PBEsol ΔSCF on r²SCAN+rVV10 geometries run on amorphous Al2O3 with 7.2 OH per nm², C atom (bonded to O and 2 C; C-O 1.27 Å, C-C 1.39 to 1.54 Å) of intact adsorbed hexafluoroacetylacetone (enol), coverage 0.90 per nm² (remark: not checked against measurements; one small patch, and a learned potential made the glass; the surface is metastable, as it has a lower form; less sure, as electrons probably drifted into a level that the hole pulls down) finished: C 1s ΔBE (ref. C in gas-phase hfacH, bonded to O and 2 C, bonds to non-H atoms 1.31, 1.36 and 1.52 Å) = -1.14 eV
ωB97M-V//ωB97X-D3(BJ) run on gaseous GaMe2(NSi2H6), name: (disilylamido)dimethylgallium finished: vertical ionization potential = 9.34 eV
HISS run on O vacancy with added 2 H near the interface of amorphous HfO2 on monolayer WSe2, 2.0 Å from interface 1 on the amorphous HfO2 side (remark: one site in one model; shallow levels aren't counted; the passivant doesn't stay bonded at the defect; a nearby site is lower; a lower state of another sort isn't counted) finished: stable charge q (EF at the ML WSe2 VBM) = 4 e, thermodynamically stable charge state q at EF = Ec of monolayer WSe2 = 0.00 e
ωB97X-D3(BJ) run on gaseous C2F3I, name: trifluoroiodoethylene finished: shortest C–F bond length = 1.316 angstrom, longest C–F bond length = 1.338 angstrom, C–C distance = 1.323 angstrom, R_C–I = 2.052 angstrom
r²SCAN+rVV10 run on polar orthorhombic (Pca21) HfO2, (111) film, +2% biaxial strain, single domain, axis 1 = long axis, axis 3 ∥ P (fluorite reference) (remark: not checked against measurements) finished: elastic constant C44 = 92 GPa, elastic constant C55 = 79 GPa, elastic constant C66 = 124 GPa
CCSD(T)//ωB97X-D3(BJ) run on CCl2⁺ formation from an isolated C2Cl4 molecule (e⁻ + C2Cl4 → CCl2 + CCl2⁺ + 2e⁻), parent molecule: tetrachloroethylene finished: minimum energy thermochemically required for the reaction at 0 K = 14.08 eV
DFT-PBEsol run on Lu6Ni2Ga (Immm), r2SCAN structure, axes a < b < c finished: areal ballistic conductance for transport normal to the (111) plane = 0.249 ×10¹⁵ S/m²
r²SCAN-D4//ωB97X-D3(BJ) run on gaseous VI4, name: vanadium tetraiodide (remark: not checked against measurements; probably a little low, as the bonds to iodine come out too short) finished: vertical electron affinity = 3.26 eV, anion vertical detachment energy = 3.70 eV
ωB97M-V/SMD//B3LYP-D4 run on third transition state in the aqueous cleavage of the P-O bond of PO(OH)2-OPO(OH)2 (a cluster model of phosphosilicate glass) by HF with H3O⁺, 3 further explicit waters, etchant at 1 mol/L, its parts already together, associative path; at this point: P-O breaks and H transfer finished: P-O Wiberg bond order (bond to the leaving group) = 0.25, net atomic charge of the phosphorus centre from intrinsic atomic orbitals = 2.32 e, intrinsic atomic orbital (IAO) charge of the departing oxygen = -1.04 e
transition-state theory on optB88-vdW//r²SCAN+rVV10 run on bare Cu(111), reaction Hf(NMe2)4 → C8H23HfN4* + H* (by C-H scission; Hf(NMe2)4 = tetrakis(dimethylamido)hafnium) at a full inhibitor layer of pivalic acid (bound by tBuCOOH → C5H9O2* + ½ H2; 3.4 per nm²), less one molecule per cell,, 1.48 nm² cell, gas at 10 Pa (remark: not checked against measurements; assumes that the H is carried off; no path to this product was searched; the inhibitors move aside, over an unknown barrier; with estimated vibrations) finished: log10 of the net rate per site in s⁻¹ at 150 °C, ignoring competing reactions = -2.7, log10 of the net rate per site in s⁻¹ at 250 °C, ignoring competing reactions = -3.2, log10 of the net rate per site in s⁻¹ at 350 °C, ignoring competing reactions = -3.6
DFT-r2SCAN run on MoSi2 (I4/mmm), free-standing 0.23 nm thick (110) film, 1 atomic layer, 300 K, current along [1-10] (remark: not checked against measurements; magnetic here, unlike the bulk, perhaps spuriously) finished: width-normalized ballistic conductance = 4.90 G₀/nm, Sharvin conductance per unit area = 1.68 ×10¹⁵ S/m², (G_bal/A)/(G_bal/A)_bulk = 14.9, bulk-normalized conductivity (CRTA, same τ as bulk) = 21.7, majority-spin fraction of the ballistic conductance = 45 %
DFT-r2SCAN run on [1-10] asymmetric tilt Σ3 (77-5)/(-1 -1 11) GB of Si (diamond structure) (remark: not checked against measurements; a lower structure may exist; may depend on the cell's size) finished: grain boundary formation energy = 0.878 J/m2, V_exc/A = 0.29 angstrom